DFT results

coherent Pb/TaC(100) film-substrate system, with Pb strained to the bare substrate by DFT (PBEsol) (remark: the same calculation in r2SCAN+rVV10 missed its lab check on wetting; the program warned about an electronic state) -> first-layer binding energy per atom with respect to isolated gas-phase atoms (positive if bound) 3.33 eV